DFT results

Task: estimate the DFT (r2SCAN) result for Ni5Pt3 (Immm).
Answer: E_f -0.10 eV per atom

Task: estimate the r2SCAN0 result for LiSr15(O2)16 (Cm).
Answer: E_f -1.97 eV per atom

Task: estimate the HSEsol result for scheelite-type HfSiO4 (I41/a).
Answer: E_f -3.35 eV per atom
Measurements on HfSiO4 (hafnon (zircon structure), I41/amd) find a formation enthalpy of -2050.6 kJ/mol (298 K, drop solution calorimetry).

Q: What does DFT-PBEsol give for InAlSiS4 (I222)?
A: The E_f is -0.76 eV per atom.

Task: estimate the DFT (r2SCAN) result for CsSc18As12Te9 (P-62m).
Answer: E_f -1.50 eV per atom

Q: What does DFT (r2SCAN) give for Ra3Ga3NbSi2O14 (P321)?
A: The E_f is -2.83 eV per atom.

Q: What does r2SCAN+rVV10 give for Na4Pt5H2 (P4/mnc)?
A: The E_f is -0.14 eV per atom.

Task: estimate the DFT (r2SCAN) result for Cu2GaS3 (Imm2).
Answer: E_f -0.58 eV per atom

Task: estimate the DFT (r2SCAN) result for MnFe3Si2 (P-3m1).
Answer: E_f -0.23 eV per atom

Task: estimate the r2SCAN+rVV10 result for K19BaO(CN2)8F3 (C2).
Answer: E_f -0.99 eV per atom

Task: estimate the DFT (r2SCAN) result for Ni4Mn4Ti7TaO24 (R3).
Answer: E_f -2.61 eV per atom

Task: estimate the r2SCAN+U+rVV10 result for Co3Ge2O5Cl4 (Cm).
Answer: E_f -1.41 eV per atom

Q: What does DFT (r2SCAN) give for Sm3NiAl3Si2 (P-62m)?
A: The E_f is -0.73 eV per atom.

Q: What does DFT (r2SCAN) give for Cd2P5 (F-43m)?
A: The E_f is -0.14 eV per atom.

Q: What does DFT (r2SCAN) give for PbSiC2 (Pna2_1)?
A: The E_f is 0.60 eV per atom.

Q: What does r2SCAN+rVV10 give for CsNb16Si4Te16 (P4/m)?
A: The E_f is -0.75 eV per atom.

Task: estimate the r2SCAN+rVV10 result for Sr3Bi2O (Cmcm).
Answer: E_f -1.67 eV per atom

Q: What does DFT (r2SCAN) give for Cs2S2 (Immm)?
A: The E_f is -1.13 eV per atom.

Task: estimate the DFT (r2SCAN) result for Ta6AlBi (P4/mmm).
Answer: E_f -0.06 eV per atom

Task: estimate the HSEsol result for SnO2 (Pbca).
Answer: E_f -1.72 eV per atom
In experiments on SnO2 (cassiterite, P42/mnm), the formation enthalpy is -581 kJ/mol (298 K).

Task: estimate the DFT (r2SCAN) result for KSm3Cu8Si8 (P4/mmm).
Answer: E_f -0.46 eV per atom

Task: estimate the hybrid DFT (HSE06) result for CaZr2O5 (Cmcm).
Answer: E_f -3.48 eV per atom

Task: estimate the DFT (r2SCAN) result for Ti6RuTe2 (P-62m).
Answer: E_f -0.48 eV per atom

Q: What does r2SCAN+rVV10 give for Ba3ZnRuIrO9 (P-3m1)?
A: The E_f is -2.10 eV per atom.